Computed values

## LaAu2InSn in P4/nmm
r²SCAN results
La-site Vzz: 4.86 ×10²¹ V/m²
La-site field-gradient asymmetry parameter: 0.00
size of the La NMR quadrupolar coupling CQ: 24.2 MHz
highest NQR transition frequency for La: 5.18 MHz
In-site Vzz: -5.31 ×10²¹ V/m²
In-site field-gradient asymmetry parameter: 0.00

## La4GaSnO in Cmcm
r²SCAN results
Ga-site Vzz: -3.06 ×10²¹ V/m²
Ga-site field-gradient asymmetry parameter: 0.76
size of the Ga NMR quadrupolar coupling CQ: 12.6 MHz
highest NQR transition frequency for Ga: 6.90 MHz
Sn-site Vzz: -6.19 ×10²¹ V/m²
Sn-site field-gradient asymmetry parameter: 0.93

## monoclinic PbPt(PO4)2 in C2/m
r²SCAN results
Pb-site Vzz: -20.4 ×10²¹ V/m²
Pb-site field-gradient asymmetry parameter: 0.29
P-site Vzz: -2.93 ×10²¹ V/m²
P-site field-gradient asymmetry parameter: 0.13

## buergerite tourmaline NaFe3Al6Si6O21(BO3)3F
r2SCAN+U results
Na-site Vzz: 0.167 ×10²¹ V/m²
Na-site field-gradient asymmetry parameter: 0.13
size of the Na NMR quadrupolar coupling CQ: 0.419 MHz
highest NQR transition frequency for Na: 0.210 MHz
Fe-site Vzz: -5.63 ×10²¹ V/m²
Fe-site field-gradient asymmetry parameter: 0.71

## orthorhombic MgCo6As2P2 in Amm2
r²SCAN results
Mg-site Vzz: 0.70 ×10²¹ V/m²
Mg-site field-gradient asymmetry parameter: 0.03
size of the Mg NMR quadrupolar coupling CQ: 3.35 MHz
highest NQR transition frequency for Mg: 1.00 MHz
As-site Vzz: -6.85 ×10²¹ V/m²
As-site field-gradient asymmetry parameter: 0.79

## Ca3Mg4Ag4 in Immm
r²SCAN results
Mg-site Vzz: -0.53 ×10²¹ V/m²
Mg-site field-gradient asymmetry parameter: 0.01
size of the Mg NMR quadrupolar coupling CQ: 2.55 MHz
highest NQR transition frequency for Mg: 0.764 MHz

## tetragonal CaScSe2 in P4/nmm
r²SCAN results
Ca-site Vzz: 1.82 ×10²¹ V/m²
Ca-site field-gradient asymmetry parameter: 0.00
size of the Ca NMR quadrupolar coupling CQ: 1.79 MHz
highest NQR transition frequency for Ca: 0.385 MHz
Sc-site Vzz: -1.82 ×10²¹ V/m²
Sc-site field-gradient asymmetry parameter: 0.00

## orthorhombic Pd14CuAg in Amm2
r²SCAN results
Cu-site Vzz: 0.56 ×10²¹ V/m²
Cu-site field-gradient asymmetry parameter: 0.63
size of the Cu NMR quadrupolar coupling CQ: 3.00 MHz
highest NQR transition frequency for Cu: 1.60 MHz
Ag-site Vzz: 2.15 ×10²¹ V/m²
Ag-site field-gradient asymmetry parameter: 0.34

## monoclinic K2Sc2ZrS6 in C2/m
r2SCAN+rVV10 results
K-site Vzz: -2.27 ×10²¹ V/m²
K-site field-gradient asymmetry parameter: 0.02
size of the K NMR quadrupolar coupling CQ: 3.32 MHz
highest NQR transition frequency for K: 1.66 MHz
Sc-site Vzz: 0.139 ×10²¹ V/m²
Sc-site field-gradient asymmetry parameter: 0.60

## monoclinic Sr3P2F in C2/c
r2SCAN+rVV10 results
F-site Vzz: 1.89 ×10²¹ V/m²
F-site field-gradient asymmetry parameter: 0.60

## Nb3Rh3Pd2 in Immm
r²SCAN results
Pd-site Vzz: 1.71 ×10²¹ V/m²
Pd-site field-gradient asymmetry parameter: 0.98
size of the Pd NMR quadrupolar coupling CQ: 27.3 MHz
highest NQR transition frequency for Pd: 7.24 MHz

## orthorhombic CsGdMgTe3 in Cmcm
r2SCAN+rVV10 results
Cs-site Vzz: 2.88 ×10²¹ V/m²
Cs-site field-gradient asymmetry parameter: 0.08
size of the Cs NMR quadrupolar coupling CQ: 0.239 MHz
highest NQR transition frequency for Cs: 0.051 MHz
Gd-site Vzz: 6.22 ×10²¹ V/m²
Gd-site field-gradient asymmetry parameter: 0.18